Relaxed structures from a DFT study of Y on Si's site in GeSi3 (P-4m2)

They can include metastable forms and reference structures, such as a clean host or a free molecule. Learned potentials proposed many of the starting structures, and made any amorphous part.

A periodic cell (Ge12Si35Y, charge -1), relaxed in r2SCAN with forces of up to 0.17 eV/Å left:
48
Lattice="-3.8855 -7.7711 -5.4926 3.8855 -7.7711 5.4926 -7.7711 3.8855 5.4926" pbc="T T T"
Si -1.939 -9.621 -2.725
Si -5.864 -5.807 -2.728
Si -1.93 -5.775 -2.708
Si -1.951 -11.562 -1.426
Si -5.882 -7.711 -1.363
Si -1.914 -7.691 -1.373
Si -5.845 -3.87 -1.404
Si -1.935 -3.849 -1.384
Ge -0.031 -11.672 -0.025
Ge -3.88 -11.618 0.013
Ge -7.809 -7.742 0.048
Ge -3.892 -7.719 0.001
Ge -7.753 -3.814 0.05
Ge -3.885 -3.844 0.002
Ge -0.007 -7.807 0.06
Ge -0.023 -3.92 0.069
Y 0.011 -14.311 0.899
Si -0.027 -9.783 1.385
Si -3.889 -9.664 1.401
Si -0.023 -5.87 1.442
Si -7.776 -5.778 1.417
Si -3.882 -5.776 1.404
Si -3.872 -1.913 1.42
Si -7.764 -1.885 1.476
Si -0.014 -1.929 1.477
Si 1.898 -9.698 2.737
Si -5.84 -9.606 2.75
Si -5.814 -5.745 2.749
Si -1.954 -9.696 2.753
Si -1.96 -5.803 2.787
Si 1.915 -5.754 2.767
Si -5.807 -1.875 2.77
Si -1.959 -1.892 2.803
Si -5.777 -11.552 4.066
Si -1.971 -7.756 4.11
Si -5.86 -7.668 4.084
Si 1.848 -7.719 4.058
Si -5.851 -3.822 4.108
Si -1.95 -3.849 4.117
Si -5.854 0.068 4.113
Ge -7.795 2.758 4.663
Ge -3.917 -7.745 5.513
Ge -0.033 -7.734 5.532
Ge -3.905 -3.85 5.506
Si -3.917 -5.788 6.898
Si -0.024 -5.792 6.919
Si -3.916 -1.913 6.922
Si -1.966 -5.759 8.235

A periodic cell (Ge12Si35Y, charge +1), relaxed in r2SCAN with forces of up to 0.16 eV/Å left:
48
Lattice="-3.8855 -7.7711 -5.4926 3.8855 -7.7711 5.4926 -7.7711 3.8855 5.4926" pbc="T T T"
Si -6.086 -6.072 -2.73
Si -1.998 -11.662 -1.487
Si -1.896 -7.825 -1.356
Si -5.945 -3.956 -1.366
Si -1.819 -3.898 -1.368
Si -5.903 -7.894 -1.334
Ge -3.889 -7.792 -0.026
Ge -7.847 -3.904 0.028
Ge -3.873 -3.899 -0.036
Ge -0.042 -15.2 0.18
Si -3.887 -9.751 1.348
Si -3.859 -5.841 1.348
Si 0.043 -9.666 1.372
Si -7.77 -5.847 1.411
Si 0.006 -5.805 1.414
Si -3.846 -1.957 1.384
Si -7.66 -1.943 1.392
Si 0.006 -1.763 1.427
Y -0.062 -12.347 2.268
Si -1.958 -9.781 2.71
Si -5.809 -9.723 2.704
Si -1.942 -5.878 2.725
Si 1.932 -5.866 2.743
Si -9.707 -5.813 2.739
Si -5.786 -5.776 2.672
Si -1.926 -2.001 2.743
Si -5.762 -1.932 2.74
Si -9.469 -2.063 2.798
Si -5.731 -7.732 3.956
Si -5.919 -11.579 4.149
Si -1.944 -7.829 4.061
Si -5.788 -3.878 4.06
Si -1.935 -3.946 4.071
Si -5.825 0.018 4.09
Si 1.947 -7.729 4.173
Ge -7.725 -7.741 5.162
Ge -3.878 -7.785 5.478
Ge -0.039 -7.793 5.49
Ge -3.87 -3.896 5.483
Ge 0 -3.928 5.475
Ge -7.725 -3.841 5.467
Ge -3.93 -0.043 5.554
Ge -7.713 0.092 5.56
Si -3.91 -5.832 6.878
Si -0.16 -5.847 6.899
Si -3.904 -1.981 6.91
Si -5.794 -5.831 8.27
Si -2.046 -5.785 8.289

A periodic cell (Ge12Si35Y, charge -1), relaxed in r2SCAN:
48
Lattice="-3.8855 -7.7711 -5.4926 3.8855 -7.7711 5.4926 -7.7711 3.8855 5.4926" pbc="T T T"
Si -6.09 -5.811 -2.573
Si -1.959 -11.609 -1.511
Si -5.856 -7.776 -1.379
Si -1.856 -7.773 -1.376
Si -5.864 -3.847 -1.371
Si -1.856 -3.827 -1.371
Ge -3.851 -11.648 -0.032
Ge -3.854 -7.751 -0.037
Ge -3.846 -3.852 -0.042
Ge -7.784 -3.838 0.031
Y 0.012 -13.666 1.342
Si -3.835 -5.791 1.34
Si -0.005 -9.769 1.35
Si -3.87 -9.701 1.359
Si -7.745 -5.816 1.379
Si 0.025 -5.837 1.373
Si -7.707 -1.908 1.428
Si -3.831 -1.935 1.385
Si 0.04 -1.908 1.367
Si -5.811 -9.701 2.704
Si -1.938 -9.724 2.717
Si -9.698 -5.768 2.701
Si -5.761 -5.785 2.674
Si -1.914 -5.821 2.722
Si -5.762 -1.921 2.73
Si -1.896 -1.911 2.722
Si -9.44 -1.905 2.938
Si -5.764 -11.684 3.987
Si 1.91 -7.837 3.966
Si -5.774 -7.72 3.986
Si -1.92 -7.777 4.055
Si -5.807 -3.874 4.061
Si -1.909 -3.868 4.053
Si -5.805 0.022 4.068
Ge -7.756 -7.597 5.243
Ge -3.872 -7.775 5.461
Ge 0.04 -7.791 5.452
Ge -7.721 -3.909 5.531
Ge -3.862 -3.881 5.458
Ge -7.719 0.017 5.534
Ge -3.89 -0.023 5.52
Si -3.902 -5.83 6.843
Si -0.023 -5.847 6.835
Si -3.894 -1.964 6.893
Si -5.851 -5.878 8.154
Si -1.939 -5.841 8.153
Si -5.833 -1.952 8.217
Ge -3.881 -4.155 10.681

A periodic cell (Ge12Si35Y, charge -1), relaxed in r2SCAN with forces of up to 0.15 eV/Å left:
48
Lattice="-3.8855 -7.7711 -5.4926 3.8855 -7.7711 5.4926 -7.7711 3.8855 5.4926" pbc="T T T"
Si -2.202 -5.827 -2.89
Si -1.94 -9.702 -2.735
Si -6.04 -5.847 -2.391
Si -1.951 -7.711 -1.457
Si -1.963 -3.957 -1.457
Si -1.866 -11.629 -1.419
Si -5.872 -7.839 -1.264
Si -5.852 -3.847 -1.275
Ge -3.845 -7.78 0.025
Ge -0.022 -7.774 0.006
Ge -0.045 -3.971 0.025
Ge -3.836 -3.861 0.016
Ge -3.797 -11.683 0.06
Ge -7.771 -3.829 0.109
Y -0.771 -13.737 0.823
Si -3.839 -9.717 1.433
Si -0.009 -9.708 1.378
Si 0.029 -5.885 1.428
Si -7.753 -5.825 1.432
Si -3.817 -5.803 1.388
Si 0.005 -2.048 1.422
Si -3.875 -1.968 1.47
Si -7.875 -1.914 1.511
Si -5.749 -5.767 2.707
Si -5.791 -9.702 2.763
Si -1.909 -9.738 2.79
Si 1.965 -5.878 2.814
Si -1.899 -5.846 2.788
Si -1.921 -1.951 2.806
Si -5.862 -1.921 2.777
Si -5.697 -11.681 4.039
Si 1.977 -7.907 4.048
Si -5.689 -7.699 4.002
Si -1.873 -7.785 4.137
Si -5.819 -3.867 4.109
Si -1.883 -3.909 4.137
Si -5.841 0.002 4.141
Ge -7.647 3.422 5.226
Ge -7.583 -7.579 5.354
Ge -3.834 -7.793 5.528
Ge -3.86 -3.89 5.517
Ge 0.095 -7.818 5.554
Ge -3.923 -0.046 5.595
Si -3.887 -5.837 6.899
Si 0.005 -5.878 6.98
Si -3.883 -1.979 6.967
Si -5.853 -5.9 8.195
Si -1.942 -5.846 8.24

A periodic cell (Ge24Si71Y, charge -1), relaxed in r2SCAN:
96
Lattice="7.7711 0 -10.9852 3.8855 11.6566 -5.4926 7.7711 3.8855 10.9852" pbc="T T T"
Si 9.727 9.715 -13.742
Si 9.708 7.779 -12.391
Si 13.634 11.619 -12.351
Si 9.657 11.635 -12.349
Ge 7.775 7.791 -10.987
Ge 11.652 7.773 -10.991
Ge 11.646 11.661 -10.999
Ge 7.743 11.623 -10.942
Si 11.628 5.83 -9.586
Si 7.761 5.862 -9.599
Si 7.76 9.692 -9.572
Si 11.653 9.72 -9.587
Si 15.512 13.574 -9.612
Y 7.799 1.932 -9.482
Si 9.694 5.819 -8.246
Si 9.711 9.707 -8.242
Si 13.594 9.704 -8.237
Si 13.587 13.593 -8.247
Si 10.062 1.941 -8.01
Si 5.818 7.755 -6.896
Si 9.71 7.762 -6.899
Si 13.583 7.766 -6.891
Si 5.843 11.612 -6.945
Si 9.698 11.659 -6.9
Si 13.593 11.655 -6.9
Si 5.773 3.904 -6.85
Si 9.756 3.917 -6.841
Ge 7.764 3.873 -5.498
Ge 7.766 7.762 -5.498
Ge 11.645 7.771 -5.485
Ge 7.757 11.656 -5.494
Ge 11.644 11.669 -5.51
Ge 15.536 11.653 -5.494
Ge 3.863 3.9 -5.442
Ge 11.671 3.921 -5.442
Si 3.871 1.938 -4.087
Si 7.754 1.94 -4.087
Si 3.877 5.836 -4.075
Si 7.773 5.823 -4.091
Si 3.883 9.678 -4.122
Si 7.764 9.712 -4.096
Si 11.63 9.738 -4.112
Si 15.532 9.716 -4.087
Si 11.709 13.603 -4.086
Si 15.561 13.6 -4.09
Si 11.68 5.855 -4.046
Si 5.817 9.713 -2.767
Si 9.702 9.712 -2.751
Si 13.561 9.732 -2.78
Si 9.781 13.596 -2.76
Si 5.808 1.938 -2.749
Si 5.83 5.825 -2.746
Si 9.714 5.826 -2.741
Si 13.616 5.836 -2.724
Si 13.634 13.596 -2.743
Si 13.567 3.841 -1.458
Si 1.959 3.919 -1.447
Si 5.823 3.884 -1.401
Si 9.712 3.881 -1.402
Si 5.823 7.778 -1.409
Si 9.704 7.773 -1.398
Si 13.574 7.815 -1.435
Si 9.704 11.655 -1.405
Si 13.6 11.656 -1.401
Ge 15.538 7.954 -0.158
Ge 3.876 3.881 -0.002
Ge 7.767 3.881 0
Ge 11.657 3.879 -0.004
Ge 7.757 7.764 0.003
Ge 11.65 7.77 0.001
Ge 7.779 11.589 0.03
Ge 11.648 11.652 -0.007
Si 3.976 1.945 1.409
Si 7.708 5.825 1.404
Si 11.557 5.827 1.403
Si 7.79 9.678 1.446
Si 11.647 9.714 1.405
Si 11.64 13.597 1.4
Si 5.785 5.82 2.747
Si 9.636 5.82 2.731
Si 13.592 9.7 2.738
Si 9.667 13.566 2.706
Si 13.604 13.56 2.725
Si 9.724 9.687 2.773
Si 13.279 5.829 2.933
Si 5.814 3.881 4.093
Si 9.71 3.887 4.092
Si 9.714 7.75 4.107
Si 9.708 11.648 4.091
Ge 11.643 15.352 5.316
Ge 7.762 3.883 5.489
Ge 7.761 7.769 5.491
Ge 11.654 11.62 5.491
Si 7.77 5.83 6.897
Si 9.707 5.822 8.241
Si 9.724 9.738 8.222
